First-principles data

| compound | space group | system | method | result |
|---|---|---|---|---|
| bixbyite In2O3 | Ia-3 | - | r2SCAN meta-GGA | highest phonon frequency 18.7 THz; direction-averaged slow transverse sound speed 2.95 km/s; direction-averaged fast transverse sound speed 3.02 km/s; direction-averaged longitudinal sound speed 6.02 km/s |
| cubic boron arsenide | - | - | r2SCAN meta-GGA | highest phonon frequency 22.2 THz; direction-averaged slow transverse sound speed 4.81 km/s; direction-averaged fast transverse sound speed 5.27 km/s; direction-averaged longitudinal sound speed 7.94 km/s |
| bromellite (beryllia) | - | - | PBEsol (partly with r²SCAN force constants) | highest phonon frequency 31.7 THz; direction-averaged slow transverse sound speed 6.89 km/s; direction-averaged fast transverse sound speed 7.30 km/s; direction-averaged longitudinal sound speed 12.0 km/s |
| cubic indium(III) phosphide | F-43m, no. 216 | - | PBEsol (partly with r²SCAN force constants) | highest phonon frequency 10.2 THz; direction-averaged slow transverse sound speed 2.43 km/s; direction-averaged fast transverse sound speed 2.86 km/s; direction-averaged longitudinal sound speed 4.87 km/s |
| carbon (C) | Fd-3m, no. 227 | - | HSE06 (partly with r²SCAN force constants) | highest phonon frequency 41.5 THz; direction-averaged slow transverse sound speed 12.1 km/s; direction-averaged fast transverse sound speed 12.8 km/s; direction-averaged longitudinal sound speed 18.6 km/s |
| wurtzite ZnO | P63mc | - | PBEsol (partly with r²SCAN force constants) | highest phonon frequency 16.5 THz; direction-averaged longitudinal sound speed 5.96 km/s |
| indium gallium zinc oxide (ZnInGaO<sub>4</sub>) | R3m, no. 160 | modeled as an ordered crystal | HSE06 (partly with r²SCAN force constants) | highest phonon frequency 20.3 THz; direction-averaged slow transverse sound speed 3.12 km/s; direction-averaged fast transverse sound speed 3.43 km/s; direction-averaged longitudinal sound speed 6.48 km/s |
| rutile stannic oxide | P4<sub>2</sub>/mnm, no. 136 | - | PBEsol (partly with r²SCAN force constants) | highest phonon frequency 22.0 THz; direction-averaged slow transverse sound speed 3.23 km/s; direction-averaged fast transverse sound speed 4.25 km/s; direction-averaged longitudinal sound speed 7.02 km/s |